First-principles data

* alpha-Al2O3 [No. 167], aluminum-site carbon complexed with the oxygen vacancy (C_{Al}–V_{O}), charge state +3, C1 symmetry: RPBE at r2SCAN's lattice average distance between the defect C atom and 3 neighboring O atoms 1.299 Å
* low quartz (SiO2), silicon-site carbon complexed with oxygen-site nitrogen (C_{Si}–N_{O}), charge state 0, C1 symmetry: HSE06 at r2SCAN's lattice average distance between the defect C atom and 3 neighboring O atoms 1.390 Å, N–C bond length at the defect 1.427 Å